Simulation summary

Crystal; System; Theory; Result
gaseous GeBr⁺; singlet, cation of: bromogermylidyne radical; ωB97X-D3(BJ); r(Ge-Br) 2.190 angstrom
gaseous GeBr3; -; PBE0-D3(BJ); "R(Ge-Br), central atom-ligand 2.311 angstrom; IAO partial charge of the central Ge atom 0.56 e; Bader charge of the central Ge atom 1.22 e"